crystal & space group & method & remark & formation energy per atom [eV/atom] \\
\hline
Au$_2$AlGaO$_4$ & R$\bar{3}$m & DFT-HSE06 & - & -1.6 \\
TiAg$_5$ & P4/mmm & DFT-HSE06 & doubtful: it includes the strain energy of another functional's geometry & 0.0 \\
Ag$_4$Ga$_3$ & I4mm & DFT-PBEsol & - & 0.0 \\
RbHg$_2$ScTe$_4$ & I222 & PET-OMAD-S+D3(BJ) (machine-learned potential) & - & -0.5 \\